Pt₂Cu₂Te₃S in #139 | SevenNet-l3i5 (machine-learned potential) | Θ_D (elastic) 216.0 K
Sc₃InAlGaN₆ in #8 | MACE-MPA-0 (machine-learned potential) | Θ_D (elastic) 675.8 K
K2Na2AsCl in Pmn21 | DFT (PBEsol) | Θ_D (elastic) 186.3 K
Y3ScCu4 in Im-3m | PET-OMAD-S (machine-learned potential) | Θ_D (elastic) 297.3 K
CaSO₃ (calcium sulphite) in #62 | MACE-MPA-0 (machine-learned potential) | Θ_D (elastic) 429.1 K
Li2Ag in R3m | DFT (PBE) | Θ_D (elastic) 205.3 K
Pb₂Si₃Ge₅ in #8 | PET-OMat-S (machine-learned potential) | Θ_D (elastic) 260.9 K
SrSnO₂ in #14 | SevenNet-l3i5+D3(BJ) (machine-learned potential) | Θ_D (elastic) 279.0 K
Ga4AlAs5 in Cm | MACE-MPA-0 (machine-learned potential) | Θ_D (elastic) 307.4 K
Hf2ZrSnO8 in P1 | DFT (PBEsol) | Θ_D (elastic) 477.6 K
Sc₂AlBP₄ in #8 | PET-OMat-S (machine-learned potential) | Θ_D (elastic) 407.0 K
CuAu-ordered Ga₂AsP | DFT-LDA | Θ_D (elastic) 387.6 K
zinc-blende SnSi | GFN1-xTB (tight binding) | Θ_D (elastic) 257.3 K
MgZnSnGeO₆ in #146 | rigid-ion Morse (force field) | Θ_D (elastic) 534.8 K
LuLa in #187 | DFT (PBEsol) | Θ_D (elastic) 152.4 K
LiSr3AsO6 in R-3c | DFT (PBEsol) | Θ_D (elastic) 480.9 K
RuRhAl₂ in #123 | r2SCAN meta-GGA | Θ_D (elastic) 559.1 K
In₂AlN₃ in #8 | DFT (PBE) | Θ_D (elastic) 471.3 K
chalcopyrite lithium selenogallate | DFT (PBEsol) | Θ_D (elastic) 231.2 K
Lu₂TaNbO₈ in #3 | MACE-MPA-0 (machine-learned potential) | Θ_D (elastic) 361.1 K
CsRbCd₂Br₆ in #225 | PET-OMat-S (machine-learned potential) | Θ_D (elastic) 160.7 K
Ti₂Zr₃N₅ in #71 | PET-OMat-S (machine-learned potential) | Θ_D (elastic) 675.7 K
Mg₃SbAs in #67 | PET-OMat-S (machine-learned potential) | Θ_D (elastic) 290.1 K
InGa₃Al₂P₆ in #5 | MACE-MPA-0 (machine-learned potential) | Θ_D (elastic) 403.8 K
TiGeN2O in Cc | DFT (PBEsol) | Θ_D (elastic) 437.0 K
ZnSiO₃ (zinc metasilicate) in #161 | DFT (PBEsol) | Θ_D (elastic) 831.5 K
Li₄I₃Cl in #221 | DFT (PBEsol) | Θ_D (elastic) 235.5 K
TiNbN₂ in #187 | DFT (PBE) | Θ_D (elastic) 735.8 K
Sc₃Ta₃Ga₂N₂ in #38 | PET-OMAD-S (machine-learned potential) | Θ_D (elastic) 384.1 K
In₄SeS₃ in #221 | DFT-LDA | Θ_D (elastic) 204.6 K
Si₅C₃Ge₂ in #5 | PET-MAD-S 1.6 (machine-learned potential) | Θ_D (elastic) 719.3 K
LuNbO₄ (lutetium orthoniobate) in #4 | MACE-MPA-0 (machine-learned potential) | Θ_D (elastic) 469.8 K